Calculated properties

With PBEsol, we obtain for SiGe3O8 (#5) a direction-averaged hole mass mh (harmonic mean) of 2.784 m₀.

Calculations on Sc2BiAlO6 (#146) with revPBE yield a direction-averaged hole mass mh (harmonic mean) of 2.937 m₀.